Calculated properties

Crystal & Case & Functional & Remark & Result \\
\hline
(21-31) twin grain boundary in hcp titanium & - & PBEsol + Landauer transport & the same calculation in r2SCAN missed its lab check; may depend on the cell's size; its magnetic state is unsure & RA_↑ 5.55 fΩ m²; RA_↓ 5.55 fΩ m² \\
GeSe2 with an amorphous structure & reaction Ge-Se + NH3 → Ge-NH2 + H-Se of one molecule with one Ge-Se bond, reaction product at one 2.37 Å bond chosen for a low-energy saddle point, where the attacked Ge had 4 Se neighbours and the leaving Se had 2 Ge, its other bond lying at 101° to this one & r²SCAN+rVV10 & a learned potential made the glass & net atomic charge on the attacked Ge (Bader) 1.32 e; QTAIM charge of the leaving Se atom -0.11 e; QTAIM charge of the molecule's N atom -1.32 e; q_Bader(transferred H) -0.07 e \\
clean (111) surface of Pt & reaction TaCl5 → TaCl4* + Cl* (dissociative adsorption), slab model with a 1.07 nm² lateral cell & rev-vdW-DF2//r²SCAN+rVV10 & r2SCAN+rVV10 missed its lab check on barriers; its electronic state is in doubt & activation energy from the adsorbed state 0.20 eV; E_TS − E(separated reactants) -1.52 eV; reverse reaction barrier 0.46 eV; energetic span δE, max(E_j − E_i) with state j after state i 0.20 eV \\
adsorbate-free Ni(111) surface & ordered monolayer of the carboxylic acid C13H26O2 (R-COOH → RCOO* + ½ H2, R = dodecyl) & r²SCAN+rVV10 on rev-vdW-DF2 geometries & not checked against measurements; a small difference, which magnifies errors & ΔE per added molecule (3.85 → 4.81 molecules/nm², ΔE < 0 favorable) -2.1 eV; ΔE per added molecule (4.81 → 5.50 molecules/nm², ΔE < 0 favorable) -2.0 eV \\